DFT results

When Tl3AgTe2 [P21/c, monoclinic] is calculated with DFT-HSE06, the calculated energy band gap is 0.89 eV.